hybrid DFT (HSE06) run on AgCu2Bi4 [R-3m] finished: ΔEf = 0.09 eV per atom
WC run on Ge1 Ir2 Ni2 Si1 [No. 123] (remark: doubtful: it includes the strain energy of another functional's geometry) finished: ΔEf = -0.25 eV per atom
MACE-MPA-0 (machine-learned potential) run on Tl2CoSnTe4 [I-42m] finished: ΔEf = -0.16 eV per atom
DFT (PBEsol) run on Be1 Pb4 S3 Se2 [No. 139] finished: ΔEf = -0.44 eV per atom
DFT (PBEsol) run on Mg3 S1 Te2 [No. 44] finished: ΔEf = -0.99 eV per atom
DFT (PBEsol) run on HfVCoSi2 (hafnium vanadium cobalt silicide) [No. 119] finished: ΔEf = -0.03 eV per atom
rVV10 run on Pt1 Se2 Ta1 Te2 [No. 164] finished: ΔEf = -0.29 eV per atom
PET-OMat-S (machine-learned potential) run on intermetallic FeCoPt4Ni4 [No. 99] finished: ΔEf = -0.09 eV per atom
rev-vdW-DF2 run on Se1 Sn1 Te1 Zn1 [No. 11] finished: ΔEf = -0.36 eV per atom
PET-OMat-S (machine-learned potential) run on Ga4N2PSb [R3m] (remark: doubtful: it includes the strain energy of another functional's geometry) finished: ΔEf = -0.09 eV per atom
DFT (PBEsol) run on Pt2FeCo [Imm2] finished: ΔEf = -0.02 eV per atom
PET-OMat-S (machine-learned potential) run on CsTlAg2Br4 (cesium thallium silver bromide) [No. 23] finished: ΔEf = -0.96 eV per atom
MACE-MPA-0 (machine-learned potential) run on CsNaLaRuO6 [F-43m] finished: ΔEf = -1.80 eV per atom
DFT (PBEsol) run on LaTa2Ge2 (lanthanum tantalum germanide) [No. 139] finished: ΔEf = -0.56 eV per atom
DFT (r2SCAN) run on ScInCr2O8 [P-3m1] finished: ΔEf = -2.09 eV per atom
DFT (r2SCAN) run on YSc2InC [P4/mmm] finished: ΔEf = -0.79 eV per atom